First-principles data

LDA predicts that Ga3InAs4 on GaAs at +0% strain, anion first (remark: positive if it keeps its carrier in the second material) has a conduction-band discontinuity ΔEC of -0.183 eV. PBE predicts that GaInPAs/Ga3InAs4 (anion first, ε = +0.2% in Ga3InAs4) (remark: positive if it keeps its carrier in the second material) has a conduction-band discontinuity ΔEC of 0.210 eV. HSE06 with PBE spin-orbit shift and PBE potential alignment predicts that the AlGa2InAs4-on-Ga3InAs4 stack (Ga3InAs4 strain +0.4%, cation-first sequence) (remark: positive if it keeps its carrier in the second material) has a conduction-band discontinuity ΔEC of 0.243 eV. PBE gives AlIn3P2As2/AlGa3As4 (anion first, ε = −0.5% in AlGa3As4) (remark: positive if it keeps its carrier in the second material) a conduction-band discontinuity ΔEC of -0.113 eV. PBE gives AlIn3P2As2/Ga3InAs4 (anion first, ε = −0.5% in Ga3InAs4) (remark: positive if it keeps its carrier in the second material) a conduction-band discontinuity ΔEC of 0.375 eV. LDA predicts that AlGa3As4 on Ge at −1% strain, cation first (remark: positive if it keeps its carrier in the second material) has a conduction-band discontinuity ΔEC of -0.0647 eV. LDA gives the AlGa3As4-on-Ga3InAs4 stack (Ga3InAs4 strain −1%, cation-first sequence) (remark: positive if it keeps its carrier in the second material) a conduction-band discontinuity ΔEC of 0.397 eV. PBE predicts that GaInP2 on Ga3InAs4 at +0% strain, cation first (remark: positive if it keeps its carrier in the second material) has a conduction-band discontinuity ΔEC of 0.489 eV.